crystal  case  method  remark  vertical defect level above the valence band edge of amorphous InGa₃Zn₂O₈, charge state +3 to +2 [eV]  Franck-Condon shift in the final state of the +3 → +2 charge transition [eV]  vertical defect level above the valence band edge of amorphous InGa₃Zn₂O₈, charge state +2 to +3 [eV]  Franck-Condon shift in the final state of the +2 → +3 charge transition [eV]  mass-weighted displacement ΔQ between charge states +3 and +2 [amu^½ Å]
substitutional N on an O site near the amorphous HfO₂/amorphous InGa₃Zn₂O₈ interface  distance to interface 1 = 5.5 Å, in a-HfO₂, Hf coordination number 4  HSE06  one site in one model; a metastable level; includes a wider rearrangement of the stack; this method missed its lab check; includes rebonding  3.92  1.81  0.56  1.55  8.8